First-principles data

| crystal | method | energy referenced to the starting point [eV] |
|---|---|---|
| Si: silicon with 2 B added and 4 Si removed, in charge state −1, structure de1a5f | PBEsol | -2.93 |